Simulation summary

Task: estimate the r2SCAN result for trirutile zinc tantalate.
Answer: mean Bader basin volume V_Bader of Zn 8.8 Å^3, mean Bader basin volume V_Bader of Ta 8.9 Å^3 and mean Bader basin volume V_Bader of O 12.8 Å^3

Q: What does r2SCAN give for RbV₂SbO₈ (Pnma)?
A: The electron density-of-states effective mass is 8.7 mₑ, the electron effective density of states (Nc) at room temperature is 6.5e+20 cm⁻³, the energy offset of the second conduction band from the first is 0.00 eV, the effective mass (holes) is 5.7 mₑ, the hole DOS effective mass is 9.9 mₑ and the effective DOS N_v (T = 300 K) is 7.8e+20 cm⁻³.

Q: What does r²SCAN+rVV10 give for NaAgZn₂Cl₆ (C2/c)?
A: The energy separation between the two highest valence bands is 0.00 eV.

Task: estimate the r²SCAN+rVV10 result for BaAg₄Sb₃ (P4/mmm).
Answer: L* value 71, redness (a*) -3, CIELAB b* (+ yellow, − blue) -5 and CIELAB chroma 6

Task: estimate the r2SCAN result for Fe₂CoPt₅ (Pbam).
Answer: E_form -0.29 eV atom⁻¹

Q: What does HSE06 give for TlTa3O6(SeO3)2 (P-3m1)?
A: The calculated E_g is 4.19 eV.

Q: What does r2SCAN give for ScCo2Ni4 (I4/mmm)?
A: The shear modulus is 69.2 GPa, the elastic modulus (E) is 184 GPa, the Poisson ratio (ν) is 0.33, the mass per unit volume is 7.82 g/cm^3, the bulk modulus is 176 GPa and the A^U is 0.52.

Q: What does r2SCAN give for Mg₄NiCu (P6₂22)?
A: The ω_p is 4.31 eV, the root-mean-square Fermi velocity is 5.59 ×10⁵ m/s, the product of resistivity and mean free path is 15.9 ×10⁻¹⁶ Ω m², the ω_p,min is 4.04 eV, the max. plasma freq. is 4.79 eV and the resistivity × MFP along the best axis is 13.7 ×10⁻¹⁶ Ω m².